ZnCd2Mg3S6 (P-4m2, tetragonal) by rev-vdW-DF2 (remark: doubtful: it includes the strain energy of another functional's geometry) -> formation energy -1.16 eV per atom
Cd3AlGa2Sb3Te3 (Cm) by rSCAN (remark: doubtful: it includes the strain energy of another functional's geometry) -> formation energy -0.37 eV per atom
Cs4SiGeS6 (Cm) by r2SCAN+D3(BJ)-ATM (remark: doubtful: it includes the strain energy of another functional's geometry) -> formation energy -1.31 eV per atom
NiScGe (P63mc, hexagonal) by LDA (remark: doubtful: it includes the strain energy of another functional's geometry) -> formation energy -0.79 eV per atom
IrMo2 (I4/mmm, tetragonal) by vdW-DF2 -> formation energy -0.11 eV per atom
AuNa4Br3 (Cmmm, orthorhombic) by vdW-DF-cx -> formation energy -1.40 eV per atom
PdAuTi6 (Pm-3, cubic) by r2SCAN+SOC -> formation energy -0.39 eV per atom
IrLiS2 (P-3m1, trigonal) by WC -> formation energy -0.81 eV per atom
BaBiAsO6 (P312) by r2SCAN+D3(BJ)-ATM -> formation energy -1.71 eV per atom
Sc3LuB8 (P6/mmm, hexagonal) by PET-OMat-S (machine-learned potential) -> formation energy -0.78 eV per atom
Pb2TeSe6 (C2/m, monoclinic) by r²SCAN (remark: doubtful: it includes the strain energy of another functional's geometry) -> formation energy -0.16 eV per atom
Ca4PAsI2 (P2/m, monoclinic) by r²SCAN -> formation energy -1.71 eV per atom
AlGaNiRu (Pmmm, orthorhombic) by BEEF-vdW -> formation energy -0.56 eV per atom
SnMnF6 (R-3, rhombohedral) by BLYP (remark: not the ground state; doubtful: it includes the strain energy of another functional's geometry) -> formation energy -2.51 eV per atom
Al2AgB6 (P6/mmm, hexagonal) by HSE06 -> formation energy 0.22 eV per atom
Na4H2O2BrCl (Pm, monoclinic) by r2SCAN+D4 -> formation energy -1.69 eV per atom
PbSi2Ge3 (P3m1) by HSE06 -> formation energy 0.21 eV per atom
SrPdTe (P-6m2) by PBEsol -> formation energy -1.15 eV per atom
Al2Pd3 (I4/mmm, tetragonal) by r²SCAN -> formation energy -0.86 eV per atom
Be2BaAs2 (I4/mmm, tetragonal) by HSE06 (remark: doubtful: it includes the strain energy of another functional's geometry) -> formation energy -0.76 eV per atom
PdNi3Pt4Si4 (I-42m, tetragonal) by WC (remark: doubtful: it includes the strain energy of another functional's geometry) -> formation energy -0.67 eV per atom
InAgSO5 (C2/c, monoclinic) by r2SCAN+D3(BJ)-ATM (remark: doubtful: it includes the strain energy of another functional's geometry) -> formation energy -1.36 eV per atom
Sc3GeO (Pm-3m) by RPA@r2SCAN -> formation energy -1.53 eV per atom
In7P3As4 (R3m, rhombohedral) by PBEsol -> formation energy -0.19 eV per atom